DFT results

r2SCAN meta-GGA predicts that C6H10O6 [C2] (2 GPa) (remark: doubtful) has a mean electron effective mass of 7.55 electron masses.
r2SCAN meta-GGA gives Ni4Au2CuAgPb8 [C2/m] a lattice constant a of 10.64 Å, a lattice constant b of 8.610 Å, a lattice constant c of 9.115 Å, a density of 12.01 g/cm³, a mean distance to the nearest neighbour of 2.665 Å and a β of the conventional cell of 125.6 °.
HSE06 hybrid DFT gives Pb3Ag2Zn2P4 [P-3m1] a density of states within about 0.4 eV of the Fermi level of 0.105 states/eV per atom.
rVV10 predicts that C10H8Br2Cl2As2Pt [P-1] has a formation energy of -0.06 eV per atom.
r2SCAN meta-GGA gives BeMn3Te4 [P-4m2] (+2.25% uniaxial strain along [110]) a mean electron effective mass of 2.40 electron masses.
PET-OMAD-S (machine-learned potential) gives Be3HgS4 [P-43m] a shear modulus (Hill average) of 41.24 GPa, a Young's modulus (Hill average) of 106.6 GPa, an elastic constant C11 of 126.3 GPa, an elastic constant C12 of 65.16 GPa, an elastic constant C44 of 50.42 GPa and a Poisson's ratio (Hill average) of 0.292.
r2SCAN+D3(BJ) gives La2Te2S [R-3m] a calculated band gap of 1.33 eV.
DFT (PBEsol) gives Ir2NiCu2Al5 [Cm] (+3% equibiaxial strain in (010)) a volume of 14.7 Å³ per atom.